DFT results

Formula & Space group & Case & Method & Result \\
\hline
monoclinic AuCl3 (gold(III) chloride) & P2_1/c & 1.5 GPa & MGGAC & computed band gap 1.62 eV \\
tetragonal Fe2Co2Al3Si & P4/mmm & ordered P4/mmm structure with 8% unlike-atom pairs & PBEsol+DMFT & largest long-lived d-shell local moment in the paramagnetic state 0.434 μ_B; largest instantaneous d-shell magnetic moment 1.663 μ_B; quasiparticle mass renormalisation 1.489 \\
orthorhombic CaInI3 & Cmcm & - & HSE & computed smallest valence-to-conduction band gap at the same k-point 3.682 eV \\
Rh3CoCu6Al2 & Cm & - & HSE03 & computed band gap 0.00 eV \\